First-principles data

[PBEsol] FeS, Au replacing Fe in a sheet, x_Au = 25%: workfunction = 4.56 eV
[HSE06@PBE] TaAlO4 (Pbcn), neutral Ta antisite on the Al site, 48 atoms per supercell: computed largest gap near E_F = 3.808 eV, computed energy gap between occupied and unoccupied states = 0.923 eV